{"formula": "K4OI2", "sg": "I4/mmm, No. 139", "case": "-1% biaxial strain in the (100) plane", "xc": "PBE", "total energy per atom referenced to zero strain [meV per atom]": 0.829, "mean in-plane normal stress in the tension-positive convention [GPa]": -0.326}
{"formula": "delta-WN", "case": "+0.5% uniaxial strain along [1-100]", "xc": "PET-OMat-S (machine-learned potential)", "total energy per atom referenced to zero strain [meV per atom]": 0.447, "uniaxial normal stress (compression negative) [GPa]": 2.599}
{"formula": "MnFe2PdB2", "sg": "Cmm2, No. 35", "case": "+2% biaxial strain in the (100) plane", "xc": "PET-OMat-S (machine-learned potential)", "total energy per atom referenced to zero strain [meV per atom]": 7.579, "mean in-plane normal stress in the tension-positive convention [GPa]": 6.061}
{"formula": "Sn4Ge9Si3", "sg": "P3m1, No. 156", "case": "+3% uniaxial strain along [0001]", "xc": "r2SCAN", "total energy per atom referenced to zero strain [meV per atom]": 9.343, "uniaxial normal stress (compression negative) [GPa]": 3.987}
{"formula": "CdZnTe2", "sg": "P3m1, No. 156", "case": "-2.4% biaxial strain in the (0001) plane, other dimensions held", "xc": "PBE", "total energy per atom referenced to zero strain [meV per atom]": 11.24, "mean in-plane normal stress in the tension-positive convention [GPa]": -2.392}
{"formula": "VTiCN", "sg": "P4/mmm, No. 123", "case": "+3.6% shear strain between [001] and [110]", "xc": "SevenNet-0 (machine-learned potential)", "total energy per atom referenced to zero strain [meV per atom]": 3.354, "τ_shear [GPa]": 3.147}
{"formula": "La2NP", "sg": "R-3m", "case": "-1.5% biaxial strain in the (0001) plane", "xc": "PBE", "total energy per atom referenced to zero strain [meV per atom]": 5.514, "mean in-plane normal stress in the tension-positive convention [GPa]": -2.472}
{"formula": "MgZnCl4", "sg": "C2/m, No. 12", "case": "+0.8% biaxial strain in the (100) plane", "xc": "MACE-MPA-0+D3(BJ) (machine-learned potential)", "total energy per atom referenced to zero strain [meV per atom]": 0.783, "mean in-plane normal stress in the tension-positive convention [GPa]": 0.730}
{"formula": "NbW2MoSi8", "sg": "P2/m, No. 10", "case": "+0.5% biaxial strain in the (010) plane", "xc": "PET-OMAD-S (machine-learned potential)", "total energy per atom referenced to zero strain [meV per atom]": 0.816, "mean in-plane normal stress in the tension-positive convention [GPa]": 1.996}
{"formula": "Mo7CrN8", "sg": "Pmm2, No. 25", "case": "+2.4% biaxial strain in the (001) plane, other dimensions held", "xc": "MACE-MPA-0 (machine-learned potential)", "total energy per atom referenced to zero strain [meV per atom]": 31.43, "mean in-plane normal stress in the tension-positive convention [GPa]": 20.05}
{"formula": "TaTiCN", "sg": "P4/mmm, No. 123", "case": "+3.6% shear strain between [001] and [100]", "xc": "PET-MAD-S 1.6 (machine-learned potential)", "total energy per atom referenced to zero strain [meV per atom]": 5.610, "τ_shear [GPa]": 4.836}
{"formula": "TiO2", "sg": "P3_121, No. 152", "case": "+3.6% biaxial strain in the (0001) plane, other dimensions held", "xc": "MACE-MPA-0 (machine-learned potential)", "total energy per atom referenced to zero strain [meV per atom]": 13.24, "mean in-plane normal stress in the tension-positive convention [GPa]": 3.378}
{"formula": "BaSrZrTiO6", "sg": "Pmm2", "case": "+4.5% biaxial strain in the (001) plane", "xc": "PBEsol", "total energy per atom referenced to zero strain [meV per atom]": 48.36, "mean in-plane normal stress in the tension-positive convention [GPa]": 11.79}
{"formula": "LaYO3", "sg": "P-3m1, No. 164", "case": "+2.4% biaxial strain in the (0001) plane", "xc": "RPBE+SOC", "total energy per atom referenced to zero strain [meV per atom]": 11.36, "mean in-plane normal stress in the tension-positive convention [GPa]": 4.690}
{"formula": "ZnSnCTe", "sg": "I212121", "case": "+1% biaxial strain in the (001) plane", "xc": "PBE", "total energy per atom referenced to zero strain [meV per atom]": 1.604, "mean in-plane normal stress in the tension-positive convention [GPa]": 1.154}
{"formula": "Li2CuO2", "sg": "C2/c, No. 15", "case": "-1.5% uniaxial strain along [100]", "xc": "LDA", "total energy per atom referenced to zero strain [meV per atom]": 0.968}
{"formula": "Al2Se2ClBr", "sg": "Pmm2", "case": "+2.4% biaxial strain in the (001) plane", "xc": "PET-MAD-S 1.6+D3(BJ) (machine-learned potential)", "total energy per atom referenced to zero strain [meV per atom]": 10.83, "mean in-plane normal stress in the tension-positive convention [GPa]": 3.121}
{"formula": "Pb3ZrTi2O9", "sg": "P4mm, No. 99", "case": "+1% uniaxial strain along [110]", "xc": "SevenNet-l3i5 (machine-learned potential)", "total energy per atom referenced to zero strain [meV per atom]": 0.509, "uniaxial normal stress (compression negative) [GPa]": 1.066}
{"formula": "Al2PAs", "sg": "P3m1, No. 156", "case": "+2.4% shear strain between [1-100] and [0001]", "xc": "MACE-MPA-0 (machine-learned potential)", "total energy per atom referenced to zero strain [meV per atom]": 1.205, "τ_shear [GPa]": 0.727}
{"formula": "PbCdSeTe", "sg": "R3m, No. 160", "case": "-1.6% uniaxial strain along [0001]", "xc": "PBEsol", "total energy per atom referenced to zero strain [meV per atom]": 0.968, "uniaxial normal stress (compression negative) [GPa]": -0.693}
{"formula": "CoNiSi2", "sg": "Pmn21", "case": "-1% biaxial strain in the (100) plane", "xc": "GFN1-xTB (tight binding)", "total energy per atom referenced to zero strain [meV per atom]": 1.576, "mean in-plane normal stress in the tension-positive convention [GPa]": -1.504}
{"formula": "CaMgHf2P4", "sg": "P4/mmm", "case": "+2.25% shear strain between [110] and [001]", "xc": "r2SCAN", "total energy per atom referenced to zero strain [meV per atom]": 1.571, "τ_shear [GPa]": 1.169}
{"formula": "K2PtBr4", "sg": "P4/mmm, No. 123", "case": "+2.4% biaxial strain in the (001) plane", "xc": "PBEsol", "total energy per atom referenced to zero strain [meV per atom]": 2.912, "mean in-plane normal stress in the tension-positive convention [GPa]": 0.603}
{"formula": "ScGaO3", "sg": "P6_3/mmc, No. 194", "case": "+1.2% biaxial strain in the (11-20) plane", "xc": "PBEsol", "total energy per atom referenced to zero strain [meV per atom]": 2.882, "mean in-plane normal stress in the tension-positive convention [GPa]": 3.503}